Compound	Case	Method	Remark	NQCC C_Q for ¹⁷O [MHz]
low-density amorphous InGaZnO$_{4}$ (4.75 g/cm³)	O atom (bonded to 1 In, 1 Ga and 1 Zn at 1.86 to 2.20 Å), quenched, defect-free, sample ID 8	r2SCAN with semicore states	such values missed their lab check; a learned potential made the glass	4.49